Computed values

1. HfSn2GeO8 [No. 65]: DFT-LDA conduction-band effective mass 0.29 m_0
2. BaSr2Ga4O9 [No. 155]: r²SCAN (remark: doubtful) conduction-band effective mass 0.28 m_0
3. CsLiCdS2 [No. 119]: MN15-L conduction-band effective mass 0.29 m_0
4. Mg3CdS3Se [Cm]: GGA-PBEsol conduction-band effective mass 0.21 m_0